When Sc2IrPd3Sn4 (P-4m2) is calculated with DFT-r2SCAN, the imaginary part of the dielectric constant due to interband transitions at 0.5 eV is 41, the imaginary part of the dielectric constant due to interband transitions at 0.75 eV is 39, the imaginary part of the dielectric constant due to interband transitions at 1 eV is 35, the imaginary part of the dielectric constant due to interband transitions at 1.25 eV is 37, the imaginary part of the dielectric constant due to interband transitions at 1.5 eV is 28 and the imaginary part of the dielectric constant due to interband transitions at 2 eV is 19. When hexagonal titanium tin silicide (Ti₆Sn₂Si) (P6̄2m) is calculated with DFT-r2SCAN, the imaginary part of the dielectric constant due to interband transitions at 3 eV is 16 and the imaginary part of the dielectric constant due to interband transitions at 5 eV is 12. We ran DFT-r2SCAN on tetragonal Sc-Pt compound ScPt₂ (I4₁/amd) and found that its imaginary part of the dielectric constant due to interband transitions at 3 eV is 20 and its imaginary part of the dielectric constant due to interband transitions at 5 eV is 12. We ran DFT-r2SCAN on tetragonal La-Y-Al compound LaY₂Al₂ (P4/mbm) and found that its imaginary part of the dielectric constant due to interband transitions at 3 eV is 9.8 and its imaginary part of the dielectric constant due to interband transitions at 5 eV is 7.0. When CaRuSb (P4/nmm) is calculated with DFT-r2SCAN, the imaginary part of the dielectric constant due to interband transitions at 3 eV is 4.9 and the imaginary part of the dielectric constant due to interband transitions at 5 eV is 8.4. When cubic molybdenum manganese antimonide (MoMnSb) (F4̄3m) is calculated with DFT-r2SCAN, the imaginary part of the dielectric constant due to interband transitions at 3 eV is 17 and the imaginary part of the dielectric constant due to interband transitions at 5 eV is 11. We ran DFT-r2SCAN on MgPt (Pm-3m) and found that its imaginary part of the dielectric constant due to interband transitions at 3 eV is 6.7 and its imaginary part of the dielectric constant due to interband transitions at 5 eV is 4.9. We ran DFT-r2SCAN on SrAuIn (P-6m2) and found that its imaginary part of the dielectric constant due to interband transitions at 0.5 eV is 47, its imaginary part of the dielectric constant due to interband transitions at 0.75 eV is 14, its imaginary part of the dielectric constant due to interband transitions at 1 eV is 15, its imaginary part of the dielectric constant due to interband transitions at 1.25 eV is 26, its imaginary part of the dielectric constant due to interband transitions at 1.5 eV is 20 and its imaginary part of the dielectric constant due to interband transitions at 2 eV is 13. We ran DFT-r2SCAN on SrPdGa3 (Cmcm) and found that its imaginary part of the dielectric constant due to interband transitions at 0.5 eV is 65, its imaginary part of the dielectric constant due to interband transitions at 0.75 eV is 55, its imaginary part of the dielectric constant due to interband transitions at 1 eV is 40, its imaginary part of the dielectric constant due to interband transitions at 1.25 eV is 31, its imaginary part of the dielectric constant due to interband transitions at 1.5 eV is 28 and its imaginary part of the dielectric constant due to interband transitions at 2 eV is 20. When monoclinic lanthanum palladium silicide (La₂Pd₃Si₂) (C2/m) is calculated with DFT-r2SCAN, the imaginary part of the dielectric constant due to interband transitions at 3 eV is 14 and the imaginary part of the dielectric constant due to interband transitions at 5 eV is 7.0. We ran DFT-r2SCAN on Mg4Au5Al (P4/mmm) and found that its imaginary part of the dielectric constant due to interband transitions at 3 eV is 3.0 and its imaginary part of the dielectric constant due to interband transitions at 5 eV is 2.6. When monoclinic Ba-Pd-Ga-Sn compound Ba₂Pd₆GaSn (C2/m) is calculated with DFT-r2SCAN, the imaginary part of the dielectric constant due to interband transitions at 3 eV is 9.4 and the imaginary part of the dielectric constant due to interband transitions at 5 eV is 4.1. When orthorhombic Sc-Hf-Rh compound Sc₂HfRh₃ (Cmmm) is calculated with DFT-r2SCAN, the imaginary part of the dielectric constant due to interband transitions at 0.5 eV is 53, the imaginary part of the dielectric constant due to interband transitions at 0.75 eV is 22, the imaginary part of the dielectric constant due to interband transitions at 1 eV is 15, the imaginary part of the dielectric constant due to interband transitions at 1.25 eV is 15, the imaginary part of the dielectric constant due to interband transitions at 1.5 eV is 14 and the imaginary part of the dielectric constant due to interband transitions at 2 eV is 9.9. When monoclinic Zr-Zn-Ga compound Zr₃ZnGa₃ (C2/m) is calculated with DFT-r2SCAN, the imaginary part of the dielectric constant due to interband transitions at 0.5 eV is 78, the imaginary part of the dielectric constant due to interband transitions at 0.75 eV is 38, the imaginary part of the dielectric constant due to interband transitions at 1 eV is 24, the imaginary part of the dielectric constant due to interband transitions at 1.25 eV is 21, the imaginary part of the dielectric constant due to interband transitions at 1.5 eV is 20 and the imaginary part of the dielectric constant due to interband transitions at 2 eV is 17. We ran DFT-r2SCAN on rhombohedral La-Zn-Ga compound La₄ZnGa₂ (R3̄m) and found that its imaginary part of the dielectric constant due to interband transitions at 0.5 eV is 61, its imaginary part of the dielectric constant due to interband transitions at 0.75 eV is 37, its imaginary part of the dielectric constant due to interband transitions at 1 eV is 35, its imaginary part of the dielectric constant due to interband transitions at 1.25 eV is 41, its imaginary part of the dielectric constant due to interband transitions at 1.5 eV is 26 and its imaginary part of the dielectric constant due to interband transitions at 2 eV is 18. When orthorhombic Sc-Pd-Al compound Sc₃Pd₂Al₉ (Immm) is calculated with DFT-r2SCAN, the imaginary part of the dielectric constant due to interband transitions at 3 eV is 17 and the imaginary part of the dielectric constant due to interband transitions at 5 eV is 9.0.